First-principles data

1. (010)-oriented Ir5Pt surface in Cmmm, orthorhombic, 11.6 Å thick film: MACE-MPA-0 (machine-learned potential) surface energy 3.00 J/m^2
2. ZrMoN2 in R-3, rhombohedral: r2SCAN cell length a 5.153 Å, c-axis lattice parameter 17.40 Å